First-principles data

| crystal | space group | theory | energy of mixing from ZnTe and CdTe in the F-43m structure [meV/atom] |
|---|---|---|---|
| cubic ordered Zn$_{0.25}$Cd$_{0.75}$Te | #215 | PBEsol+D3(BJ) | 4.114 |